Computed values

Gd2Rh3Al (R-3m) (at 5 GPa) was studied in rVV10+U, where its average volume per atom equals 18.0 Å³ per atom.
C6H4S4 (P21/c) (at 3 GPa) was studied in HISS, where its calculated minimum direct band gap equals 2.250 eV and its directional harmonic mean hole mass ⟨1/m_h*⟩⁻¹ equals 1.527 m₀.
Within DFT-r2SCAN, HfTiRh6In4 (Amm2) (+2% biaxial strain in the (001) plane) is found to have a lattice parameter a of 6.939 Å, a lattice constant b of 4.471 Å, a unit-cell edge length c of 12.87 Å, a density of 10.84 g/cc, an average distance from each atom to its closest neighbor of 2.706 Å and a shortest Rh–neighbor distance in the first coordination shell of 2.655 Å.
Within DFT-r2SCAN, orthorhombic Au4Pd (Immm, orthorhombic) is found to have a near-Fermi-level density of states (DOS, window half-width ≈ 0.2 eV) of 0.321 states/eV per atom.